First-principles data

1. ErCoC (space group P42/mmc), -1.6% uniaxial strain along [100]: PBEsol+U+SOC density of states within about 0.2 eV of the Fermi level 0.714 states/eV per atom, largest spin moment on one atom 2.835 μB, largest orbital moment on one atom, in size 3.268 μB